First-principles data

| Formula | Symmetry | System | Functional | Remark | Electron affinity (EA) [eV] | expt. |
|---|---|---|---|---|---|---|
| monoclinic InGaO3(100) | C2/m | d_slab = 6.5 Å | PBEsol+D3(BJ) | - | 5.03 | - |
| Cd2SSe(11-20) | R3m | d_slab = 8.6 Å | GGA-PBE | - | 4.37 | - |
| zinc telluride (ZnTe) | F-43m | (110) surface, d_slab = 8.5 Å | HSE06 hybrid DFT | - | 2.84 | ZnTe (cubic, F-43m): electron affinity 3.5 eV |
| stannous oxide (SnO) | Pnma | sheet, 3-layer stack | HSE06 hybrid DFT | - | 2.89 | SnO (P4/nmm): electron affinity 3.8 eV (printed film about 4 nm thick, UPS) |
| bismuth telluride chloride (BiTeCl) | P63mc | sheet, 3-layer stack | DFT-LDA | doubtful | 6.85 | - |
| GaAlBAs3 | P3m1 | (11-20) surface, 9.6 Å film | GGA-PBE | - | 4.32 | - |
| sodium yttrium sulfide (NaYS2) | R-3m | (11-20) surface, d_slab = 5.9 Å | GGA-PBEsol | - | 2.90 | - |
| ZB gallium(III) arsenide(110) | - | d_slab = 16.0 Å | MS2 | - | 4.08 | electron affinity 4.07 eV (single crystal, (110) face, photoelectric threshold minus gap) |
| Sc2In2AlN5(010) | Imm2 | d_slab = 4.5 Å | optB88-vdW | - | 3.51 | - |
| Ge2STe(010) | Cm | d_slab = 9.9 Å | GGA-PBEsol | - | 4.16 | - |
| HfTiO4 | P21/m | (010) surface, 5.8 Å film | HSE06 hybrid DFT | - | 2.82 | - |
| 2H-WTe2 | P63/mmc | sheet, 2 layers | HSE06@PBE | - | 3.33 | - |